First-principles data

Task: estimate the HSEsol result for Hf<sub>3</sub>Mn<sub>2</sub>Ag (P4/mmm) (5 GPa).
Answer: average DOS within approximately ±0.2 eV of the Fermi level 0.364 states/eV per atom

Q: What does OFR2 give for AlNb<sub>4</sub>Mo<sub>5</sub> (P4/mmm)?
A: The average DOS within approximately ±0.2 eV of the Fermi level is 0.817 states/eV per atom.

Task: estimate the r2SCAN+rVV10 result for Ba<sub>2</sub>Pb<sub>2</sub>As<sub>2</sub>O (I4/mmm).
Answer: average DOS within approximately ±0.2 eV of the Fermi level 0.109 states/eV per atom

Q: What does HSE give for Re<sub>3</sub>Fe (P6<sub>3</sub>/mmc) (in the unit cell of Mn<sub>3</sub>Fe)?
A: The average DOS within approximately ±0.2 eV of the Fermi level is 0.579 states/eV per atom.

Q: What does HSE give for SbTeSe<sub>3</sub> (P2<sub>1</sub>/m)?
A: The average DOS within approximately ±0.2 eV of the Fermi level is 0.337 states/eV per atom.

Q: What does DFT-LDA give for TaSn<sub>2</sub>S<sub>2</sub>Se<sub>4</sub> (C2/m)?
A: The average DOS within approximately ±0.2 eV of the Fermi level is 0.223 states/eV per atom.

Q: What does r²SCAN give for ScCoZn (Imma) (-1% biaxial strain in the (100) plane)?
A: The average DOS within approximately ±0.2 eV of the Fermi level is 0.664 states/eV per atom, the total energy per atom referenced to zero strain is 2.104 meV atom⁻¹ and the mean in-plane stress (negative in compression) is -2.114 GPa.

Task: estimate the DFT-LDA result for PdAgGa<sub>2</sub> (P4/mmm) (in the unit cell of PdCuGa<sub>2</sub>).
Answer: average DOS within approximately ±0.2 eV of the Fermi level 0.284 states/eV per atom and average v<sub>F</sub> 9.095 10⁵ m/s

Task: estimate the r²SCAN result for RhZn2Ga (P21/m) (-1% biaxial strain in the (001) plane).
Answer: average DOS within approximately ±0.2 eV of the Fermi level 0.361 states/eV per atom, total energy per atom referenced to zero strain 2.365 meV atom⁻¹ and mean in-plane stress (negative in compression) -2.541 GPa

Q: What does r²SCAN give for MnIrZn<sub>4</sub> (Immm) (remark: not the ground state)?
A: The average DOS within approximately ±0.2 eV of the Fermi level is 0.159 states/eV per atom, the spin polarization around the Fermi energy is 45.89 %, the G<sub>VRH</sub> is 77.85 GPa, the modulus of elasticity (Hill average) is 198.6 GPa, the largest local magnetic moment (spin contribution) is 4.019 Bohr magnetons and the ν<sub>H</sub> is 0.275.

Task: estimate the LAK result for SnBiO<sub>4</sub> (I-4m2).
Answer: average DOS within approximately ±0.2 eV of the Fermi level 0.254 states/eV per atom

Q: What does GGA-PBEsol give for La2Mn3ZnSi4 (P-4m2) (no spin)?
A: The average DOS within approximately ±0.2 eV of the Fermi level is 1.115 states/eV per atom and the total energy relative to the ferromagnetically initialized calculation is 235.6 meV per Mn atom.

Q: What does r²SCAN give for Y<sub>2</sub>ZrC<sub>3</sub> (P-3m1) (in the unit cell of Y<sub>2</sub>ZrN<sub>3</sub>)?
A: The average DOS within approximately ±0.2 eV of the Fermi level is 0.551 states/eV per atom.

Task: estimate the MS-B86bl result for SrCuSb (P4/nmm).
Answer: average DOS within approximately ±0.2 eV of the Fermi level 0.133 states/eV per atom

Task: estimate the GGA-PBEsol result for ReRuIr<sub>4</sub> (P2/m).
Answer: average DOS within approximately ±0.2 eV of the Fermi level 0.769 states/eV per atom

Q: What does optB88-vdW give for PdTe (P6<sub>3</sub>mc)?
A: The average DOS within approximately ±0.2 eV of the Fermi level is 0.950 states/eV per atom and the total energy with respect to the P63/mmc structure is 242.3 meV atom⁻¹.